Computed values

1. Ca2Rh4AlSi3 [P-4m2]: r2SCAN meta-GGA Al quadrupolar coupling magnitude 2.19 MHz, frequency of the uppermost Al NQR line 0.657 MHz
2. Cu2ZnGaS4 [I-42m]: r2SCAN meta-GGA per-atom electron population of the occupied Ga(4p) states 1.7, per-atom electron population of the occupied S(3p) states 4.9, centroid of the occupied S 3p PDOS (EF = 0) -3.55 eV
3. F₆NiRh [Fm3̄m, cubic]: r2SCAN+U principal component of the electric field gradient at the fluorine site 23.1 ×10²¹ V/m², electric field gradient asymmetry η at the fluorine nucleus 0.00
4. NiO₄VZn [Imma, orthorhombic]: r2SCAN+U average Bader volume per Zn atom 10.6 Å³, average Bader volume per Ni atom 8.6 Å³, average Bader volume per V atom 6.8 Å³, average Bader volume per O atom 11.7 Å³
5. Ce₂NdRb₃Se₆ [C2/m, monoclinic]: r2SCAN+rVV10 first-neighbor distance r(Nd–Se) 2.98 Å, first-neighbor distance r(Ce–Se) 3.00 Å, first-neighbor distance r(Rb–Se) 3.44 Å
6. RbGd2Ag3Te5 [Cmcm]: r2SCAN+rVV10 shifted to the HSE06 gap n(0) 2.91, electronic part of the relative permittivity (εel) 8.47, refractive index at a wavelength of 589 nm 3.56, long-wavelength Δn 0.184, birefringence at 589 nm 0.381, threshold energy for direct absorption of 1 per micrometer 1.84 eV
7. BiCuSe₃Sr [P2₁/m, monoclinic]: r2SCAN+rVV10 Bi quadrupolar coupling magnitude 127 MHz, frequency of the uppermost Bi NQR line 21.0 MHz, principal component of the electric field gradient at the copper site 2.07 ×10²¹ V/m², electric field gradient asymmetry η at the copper nucleus 0.17, Cu quadrupolar coupling magnitude 11.0 MHz, frequency of the uppermost Cu NQR line 5.53 MHz
8. Ge₂Rh₂Sc [I4/mmm, tetragonal]: r2SCAN meta-GGA average Bader charge of Sc 1.65 e, average Bader charge of Rh -0.69 e, average Bader charge of Ge -0.13 e
9. Rb₂Be(SO₄)₂·2H₂O [P2₁/c, monoclinic]: r2SCAN meta-GGA E_hull 0.0 meV per atom, cohesive energy Ec 4.30 eV/atom, ρ 2.72 g/cm³; vs observed: density 2.722 g/cm³ (calculated from X-ray cell)
10. Mg3Hf2TaN6 [C2/m]: r2SCAN meta-GGA average Bader volume per Mg atom 4.8 Å³, average Bader volume per Hf atom 10.2 Å³, average Bader volume per Ta atom 10.3 Å³, average Bader volume per N atom 14.3 Å³
11. Br₁₂KMn₅ [C2/m, monoclinic]: r2SCAN+U+rVV10 average Bader volume per K atom 19.6 Å³, average Bader volume per Mn atom 12.1 Å³, average Bader volume per Br atom 35.4 Å³
12. Ba₂N₈SrU₃ [R3m, rhombohedral]: r2SCAN + SOC SOC-induced valence-band spin splitting 9 meV, SOC-induced conduction-band spin splitting 0.00 meV
13. HoK₃O₇Si₂ [P6₃/mcm, hexagonal]: r2SCAN meta-GGA electron band mass 0.58 m₀
14. Ba₃In₉Sn₂ [Immm, orthorhombic]: r2SCAN meta-GGA bare plasma frequency ωpl 3.53 eV, square root of the mean-square Fermi velocity 6.01 ×10⁵ m/s, ρλ 25.8 ×10⁻¹⁶ Ω m², ħω_p,min 3.42 eV, Drude plasma energy (maximum over directions) 3.61 eV, resistivity scaling figure of merit ρλ for the best axis 24.5 ×10⁻¹⁶ Ω m²
15. Nb12Zn3Sn [Pmmm]: r2SCAN meta-GGA reflectance at 450 nm 57 %, reflectance at 550 nm 59 %, reflectance at 633 nm 63 %, reflectance at 650 nm 63 %
16. Hf₂NbPd₉ [P4/mmm, tetragonal]: r2SCAN meta-GGA V/N 15.7 Å^3/atom